First-principles data

tetragonal WMoGeSi3 (space group P4mm), +1.5% (001) biaxial strain | PET-MAD-S 1.6 (machine-learned potential) | total energy per atom referenced to zero strain: 7.987 meV per atom | average in-plane stress (σ_xx + σ_yy)/2 (tensile > 0): 6.148 GPa
orthorhombic CuMoO4 (space group Cmcm) | r2SCAN | magnetic moment: 0.2 Bohr magnetons per atom
tetragonal Pd6NiAg (space group P4/mmm), -0.5% [001] uniaxial strain | PBEsol | mean ε_trans: 0.211 %
rhombohedral ZrNb3Os (space group R3m) | PET-OMat-S (machine-learned potential) | bulk modulus K: 185 GPa